First-principles data

AuZn3 [Pm-3m], on the lattice of AuNi3
functional: PBEsol
density of states within about 0.2 eV of the Fermi level: 0.180 states/eV per atom
mean Fermi velocity: 14.77 10⁵ m/s

tetragonal Ag<sub>2</sub>AuBaPt [I4mm, no. 107], at the lattice parameters of BaMg<sub>2</sub>PtAu
functional: r²SCAN+SOC
density of states within about 0.2 eV of the Fermi level: 0.346 states/eV per atom

Y2BiO2 [I4/mmm]
functional: r²SCAN
density of states within about 0.2 eV of the Fermi level: 0.118 states/eV per atom

β-tungsten, (110)-plane biaxial strain: +2.4%, cell clamped out of plane
functional: rMS-RPBEl
density of states within about 0.2 eV of the Fermi level: 0.317 states/eV per atom